Calculations on AgHf14ZrO32 (010) (P1, No. 1) with DFT (r2SCAN) yield a surface energy σ of 1.5 J m⁻².

Calculations on the (110) surface of ScPd6Cu (Fm-3m) with DFT (r2SCAN) yield a surface energy σ of 1.6 J m⁻².

Calculations on Zr15N16 (P-1, No. 2) with DFT (r2SCAN) yield a bulk elastic modulus of 247 GPa.

Calculations on RbSc2Cl6 (C2/m, No. 12) with DFT (r2SCAN) yield a maximum on-site magnetic moment of 0.32 μB and a spontaneous magnetization of 0.00 T.

With DFT (r2SCAN), we obtain for the (01-12) surface of α-Mg3Bi2 (P-3m1) a surface energy σ of 0.4 J m⁻².

Calculations on ZnGaAlO4 (Imma) with DFT (r2SCAN) yield a formation enthalpy of -2.4 eV/atom.

With hybrid DFT (HSE06), we obtain for HgAu2GeTe3S (Cm, No. 8) a calculated band-gap energy of 0.5 eV.

Calculations on the (211) surface of Y12Co6Si (Im-3) with DFT (r2SCAN) yield a surface energy σ of 1.2 J m⁻².